## Ti-Al compound TiAl2 (space group I4/mmm, #139)
rSCAN results
electronic density of states near the Fermi level (within about 0.4 eV): 0.576 states/eV per atom

## Sn-Pt-Al compound SnPt23Al8 (space group P4/mmm, #123)
r²SCAN results
electronic density of states near the Fermi level (within about 0.4 eV): 0.420 states/eV per atom

## LiZrCoGe (lithium zirconium cobalt germanide) (space group F-43m, #216), neutral cobalt-on-lithium antisite, 32-atom supercell
r²SCAN results
average displacement of first-nearest-neighbor atoms away from the defect site: -0.001 angstrom
maximum displacement of a host atom from its unrelaxed position: 0.015 angstrom

## Ba1 Fe1 Nb1 O6 Pb1 (space group F-43m, #216)
PBEsol+DMFT results
largest long-lived d-shell local moment in the paramagnetic state: 4.689 μB
largest equal-time local magnetic moment of any d shell: 4.719 μB